We ran LAK ΔSCF on r²SCAN geometries on an O atom (neighbours Zn at 1.97 Å (which has 5 O), Ga at 1.98 Å (5 O), In at 2.24 Å (5 O), In at 2.41 Å (5 O)) in amorphous oxide with a metal composition of In:Ga:Zn = 2:3:1 (quenched, defect-free, sample ID 4) (remark: not checked against measurements; a learned potential made the glass) and found that its core-level O 1s binding-energy shift (relative to its element's mean in the defect-free film) is -0.62 eV.
When the Sn–vacancy complex (Sn_In–V_In) in CuAu-type In0.5Ga0.5As (alloy with ordered site occupancies, energetically preferred defect structure taken separately for each charge) is calculated with r²SCAN (remark: the spin is unsure; not checked against measurements), the lowest principal value of the elastic dipole (positive if it expands the crystal) (charge 0) is -12.5 eV, the middle principal value of the elastic dipole (positive if it expands the crystal) (charge 0) is -9.7 eV and the highest principal value of the elastic dipole (positive if it expands the crystal) (charge 0) is -5.2 eV.
We ran r²SCAN on r²SCAN+rVV10 geometries on a P atom (bonded to 3 O and C) of intact adsorbed BuPO3H2 on clean Cu(111) (θ = 0.67 nm⁻²) and found that its Bader charge of P (ground state) is 3.46 e, its Bader charge of P (with the core hole, counting its charge) is 2.73 e and its adsorbate's gain of Bader electrons with the core hole (which overstates the charge transfer) is 0.35.
We ran HSE06 on r²SCAN+rVV10 geometries on gadolinium-doped HfO2, monoclinic P21/c polymorph, 6.25% cation-site substitution, 1.56% of O sites vacant as compensation (+1% biaxial strain relative to the polar phase's (001) plane, lowest-energy orientation for this phase, one Hf30Gd2O63 SQS cell) (remark: not checked against measurements) and found that its energy relative to the polar Pca21 film is -47.4 meV per formula unit.
We ran HSE06 on r²SCAN geometries on a Ga atom (bonded to 4 O; 2.99 Å from the defect) at interstitial H (charge +1; as a hydroxyl; nearest metals Ga at 2.4 Å, Zn at 2.5 Å, Ga at 3.0 Å, Ga at 3.1 Å and Ga at 3.2 Å) in amorphous GaZnO_x (Ga/Zn = 5/1) (remark: such values missed their lab check; a learned potential made the glass) and found that its quadrupole coupling C_Q of ⁷¹Ga is 22.2 MHz.
When KTaO3 crystallized in a perovskite lattice (coherently strained (111) film, biaxial ε∥ = -2%, R-3m symmetry) is calculated with r²SCAN+rVV10 (remark: not checked against measurements), the mean bond length of K is 2.791 Å, the shortest bond of K is 2.759 Å, the effective coordination number of K is 11.9, the largest displacement of K from its ideal site is 0.00 Å, the mean bond length of Ta is 1.976 Å and the shortest bond of Ta is 1.976 Å.
We ran harmonic transition-state theory on optB88-vdW//rev-vdW-DF2 on the reaction Hf(HCl)(NH)Cl2* → Hf(NH)Cl2* + HCl* on Hf/N-terminated HfN(100) (remark: the same calculation in rev-vdW-DF2 missed its lab check on barriers; freeing the products takes more than this barrier; a reactant or product has no intact minimum; further bonds break past the saddle) and found that its log10 of the forward rate constant in s⁻¹ (200 °C) is 11.3, its log10 of the forward rate constant in s⁻¹ (300 °C) is 11.6 and its log10 of the forward rate constant in s⁻¹ (400 °C) is 11.8.
We ran ωB97M-V/SMD//B3LYP-D4 on hydrolytic cleavage of the indium–arsenic bond of the InAs model compound In(OH)2(H2O)-AsH2 by H2O in an aqueous medium (hydrolysis in pure water, 6 additional explicit water molecules) (remark: this method missed its lab check; includes the metal's uptake of water; the metal may hold too few waters) and found that its electronic energy of the reactant complex relative to the separated reactants is -83.2 kJ/mol, its electronic energy of the first transition state relative to the separated reactants (2 H transfers) is 32.0 kJ/mol, its electronic energy of the intermediate relative to the separated reactants (with the bond whole and no new group other than water on the metal) is -28.3 kJ/mol, its electronic energy of the second transition state relative to the separated reactants (In-As breaks) is -23.7 kJ/mol and its electronic energy of the product complex relative to the separated reactants is -33.4 kJ/mol.